| compound | symmetry | method | static dielectric constant |
|---|---|---|---|
| triclinic K<sub>2</sub>Sn<sub>2</sub>Se<sub>5</sub>S | P1 | r²SCAN | 11.3 |
| Na2Ag2Cl3Br | P4/mmm | r²SCAN+D3(BJ)-ATM | 9.0 |
| tetragonal LuScAs<sub>2</sub>O<sub>8</sub> | I-4m2 | GGA-PBEsol | 12.2 |
| rhombohedral La<sub>6</sub>MoO<sub>12</sub> | R-3 | r²SCAN | 31.5 |
| tetragonal AgZn<sub>2</sub>AlSe<sub>4</sub> | I-42m | r²SCAN+D3(BJ) | 9.0 |
| tetragonal LiAlO<sub>2</sub> | I-42d | r²SCAN | 5.8 |
| tetragonal Rb<sub>2</sub>CdF<sub>2</sub>Cl<sub>2</sub> | I4/mmm | r²SCAN | 6.2 |
| trigonal BaPbBO<sub>3</sub>Br | P3 | GGA-PBEsol | 9.5 |